Simulation summary

| Formula | Functional | Remark | Result |
|---|---|---|---|
| ZrSiS(001) (P4/nmm)/InGaN2(100) (Pmc21) [wurtzite (11-20)] Schottky contact | r2SCAN+rVV10 with HSE06 band edges | this method failed a lab check: a barrier's change between two metals on one substrate | φBn 1.01 eV; φBp 0.582 eV |
| Fm-3m Ag(100) on C2/c MgGeO3(110) | r2SCAN+rVV10 with HSE06 band edges | this method failed a lab check: a barrier's change between two metals on one substrate | φBn 0.448 eV; φBp 4.14 eV |
| MoSi2 on GaAs(100) | r2SCAN with HSE06 band edges | this method failed a lab check: a barrier's change between two contacts on one III–V crystal; this method failed a lab check: a barrier's change between two nitrides or other such compounds on Si or Ge | φBn 0.719 eV; φBp 0.506 eV |
| Sb on InGaP2(001) | r2SCAN with HSE06 band edges | this method failed a lab check: a barrier's change between two contacts on one III–V crystal; this method failed a lab check: a barrier's change between two nitrides or other such compounds on Si or Ge | φBn 0.872 eV; φBp 0.862 eV |
| Cu3Ge(100) (Pmmn)/TiO2(101) (P42/mnm) Schottky contact | r2SCAN+rVV10 with HSE06 band edges | this method failed a lab check: a barrier's change between two metals on one substrate | φBn 0.557 eV; φBp 2.82 eV |
| C2/m CoGe(100) on P212121 ZnO2H2(001) | r2SCAN+rVV10 with HSE06 band edges | this method failed a lab check: a barrier's change between two metals on one substrate | φBn 1.88 eV; φBp 3.05 eV |
| HoAs(100) (Fm-3m)/MgF2(100) (P42/mnm) Schottky contact | r2SCAN+rVV10 with HSE06 band edges | this method failed a lab check: a barrier's change between two metals on one substrate; 4f levels left out | φBn 2.72 eV; φBp 6.91 eV |
| La(001) on YF3(111) (β-YF3 structure) | r2SCAN+rVV10 with HSE06 band edges | - | φBn 2.63 eV |
| NbP(001) (I41md)/GaN(10-10) (P63mc) Schottky contact | r2SCAN+rVV10 with HSE06 band edges | this method failed a lab check: a barrier's change between two metals on one substrate | φBn 1.17 eV; φBp 2.03 eV |
| PtTe2(0001) (P-3m1)/SrAs(10-10) (P-62m) Schottky contact | r2SCAN+rVV10 with HSE06 band edges | this method failed a lab check: a barrier's change between two metals on one substrate | φBn 0.0723 eV; φBp 0.499 eV |
| NiGe on Cd2SeTe(110) | r2SCAN with HSE06 band edges | this method failed a lab check: a barrier's change between two contacts on one III–V crystal; this method failed a lab check: a barrier's change between two nitrides or other such compounds on Si or Ge | φBn 0.00602 eV; φBp 1.09 eV |
| W(110) (Im-3m)/Ba2ZnAs2(010) (Ibam) Schottky contact | r2SCAN+rVV10 with HSE06 band edges | this method failed a lab check: a barrier's change between two metals on one substrate | φBn 0.0774 eV; φBp 1.04 eV |
| RuO2 on InP(110) | r2SCAN with HSE06 band edges | this method failed a lab check: a barrier's change between two contacts on one III–V crystal; this method failed a lab check: a barrier's change between two nitrides or other such compounds on Si or Ge | φBn -0.163 eV; φBp 1.50 eV |
| rock salt-structured SrO(001)/Cr(110) interface | r2SCAN+rVV10 with HSE06 band edges | - | φBn 1.93 eV |
| lithium niobate-structured LiNbO3(11−20)/Ni(111) interface | r2SCAN+rVV10 with HSE06 band edges | - | φBn 1.04 eV |
| I4/mmm Hf3Te2(001) on 4H SiC(11-20) | r2SCAN+rVV10 with HSE06 band edges | this method failed a lab check: a barrier's change between two metals on one substrate | φBn 1.97 eV; φBp 1.17 eV |